compound  space group  case  theory  remark  result
Ti2NbNi  P4/mmm  -  HSE  -  average DOS within approximately ±0.2 eV of the Fermi level 0.855 states/eV per atom; average v_F 3.858 10⁵ m/s
HfTiCu  I4mm  +3% uniaxial strain along [100], other dimensions held  HSE  -  average DOS within approximately ±0.2 eV of the Fermi level 0.368 states/eV per atom; average v_F 4.257 10⁵ m/s; strain energy per atom 9.169 meV atom⁻¹; σ (uniaxial, tension positive) 5.723 GPa
AuCu5Sn2  I4/mmm  at the lattice parameters of AuCu5Ga2  optPBE-vdW  -  average DOS within approximately ±0.2 eV of the Fermi level 0.287 states/eV per atom
La6InPb3  Pmm2  -  GGA-PBEsol  doubtful  average DOS within approximately ±0.2 eV of the Fermi level 1.169 states/eV per atom